[DFT-PBEsol] Al1 Co3 Ge2 Mo2 W1 in Pm: avg. NN distance at the Mo site (15 neighbors) = 2.844 Å